Calculated properties

formula; symmetry; theory; average volume per atom [Å³/atom]
Al8Si3C9; #148; r2SCAN meta-GGA; 10.9
La3YSi4O13; #2; r2SCAN meta-GGA; 13.5